Calculated properties

Mn8N in Fm-3m by GGA-PBEsol (remark: doubtful) -> ΔHf -0.20 eV atom⁻¹